First-principles data

Calculations on the Y–N complex (YZr–NO) in monoclinic zirconium(IV) oxide (q = +3, S = 1/2, 3-fold coordinated O site with a mean Zr–O distance of 2.09 Å, approximate C1 symmetry) with DD-PBE0 on HSE06 geometries yield a net spin on all the N atoms of 0.64 electrons, a net spin on all the O atoms of 0.35 electrons, a net spin on all the Y atoms of 0.00 electrons and a net spin on all the Zr atoms of 0.01 electrons. With r²SCAN+rVV10, we obtain for the band of the As-H stretch of AsH2 bonded to Ge (one mode per cell) at the reacting site after the step AsH3(g) → AsH2* + H* (at two bonded surface atoms (bare Ge and bare Ge)) on otherwise hydrogen-terminated Si(110) surface (in-plane cell area of 1.3 nm²) (remark: not checked against measurements; the product may have lower forms) an infrared intensity (per cell, field normal to the surface) of 0.0 km/mol. With PBEsol on r²SCAN geometries, we obtain for Ca on Al's site in Mo3Al in Pm-3n (remark: not checked against measurements) a solution energy (against bulk Ca and bulk Al) of 4.59 eV. With rev-vdW-DF2, we obtain for the reaction Ir(C2H4)2Cp(g) + 11/8 O2(g) → Ir(s) + 3/4 CpH(g) + 2 C2H4(g) + 5/4 CO2(g) + 1/4 H2O(g) (remark: this method missed its lab check, putting depositions too far uphill) an electronic reaction energy of -5.77 eV, a reaction free energy with each gas at 1 bar (200 °C) of -7.23 eV, a reaction free energy with each gas at 1 bar (300 °C) of -7.52 eV and a reaction free energy with each gas at 1 bar (400 °C) of -7.80 eV. With rev-vdW-DF2, we obtain for an ordered monolayer of the phosphonic acid C12H27O3P (R-PO(OH)2 → RPO3* + H2, R = dodecyl) on bare Rh(111) (4.6 molecules per nm², 2 per cell) a number of gauche bonds in the tails of 0 per cell, a mean number of bonds to the surface of 3 per molecule and a mean bond length from the molecule's O to the surface's Rh of 2.03 Å. Calculations on a freestanding (211)-oriented antipolar Pbca HfO$_2$ thin film with a thickness of 5 cation layers (Miller indices referred to a 10.0 × 5.2 × 5.0 Å cell, NH substituted for O, 4 per 89 Å² surface cell on each side) with one-shot HSE06 on r²SCAN+rVV10 orbitals and geometries (remark: not checked against measurements; sensitive to the arrangement of H; the k-mesh can miss a band edge) yield an ionisation energy (mean of both faces) of 6.38 eV, an electron affinity (mean of both faces) of 1.31 eV and a calculated band gap (counting any surface states) of 5.07 eV. With r²SCAN, we obtain for AlNTi$_2$ in P6$_3$/mmc (MAX-phase structure under uniaxial tensile stress along [10$\bar{1}$0], lateral and shear stresses relaxed to zero) a transverse strain (perpendicular to the load and to [-12-10], at 30% tensile strain) of -7.3 %. With r²SCAN+rVV10, we obtain for a short-circuited bottom SrRuO$_3$(001) (SrO-terminated) / tetragonal P4mm PbTiO$_3$(001) / top SrMoO$_3$(001) (SrO-terminated) capacitor (17 cation planes thick, ending in TiO2, cubic perovskite SrRuO3 and cubic perovskite SrMoO3 strained to fit the film, abrupt single-domain model, polarized away from the top interface, at the interface that the polarization points toward) (remark: not checked against measurements) an areal density of contacts from the film's Ti to the electrode's Sr of 26.6 per nm², a shortest length of contacts from the film's Ti to the electrode's Sr of 3.44 Å, a mean length of contacts from the film's Ti to the electrode's Sr of 3.44 Å, an areal density of contacts from the film's Pb to the electrode's Sr of 6.6 per nm², a shortest length of contacts from the film's Pb to the electrode's Sr of 3.99 Å and a mean length of contacts from the film's Pb to the electrode's Sr of 3.99 Å.